Mn2RhSn3 (space group Cmmm) was studied in DFT-PBEsol, where its maximum spin polarization of the phonon-limited current over all directions equals 0.00 %, its absolute value of the average spin polarisation of the phonon-limited current equals 0.00 % and its phonon-limited resistivity along the most conductive direction at 300 K equals 28.67 micro-ohm cm.
Within DFT-PBEsol, BGd (space group Cmcm) is found to have a maximum spin polarization of the phonon-limited current over all directions of 0.00 %, an absolute value of the average spin polarisation of the phonon-limited current of 0.00 % and a phonon-limited resistivity along the most conductive direction at 300 K of 18.22 micro-ohm cm.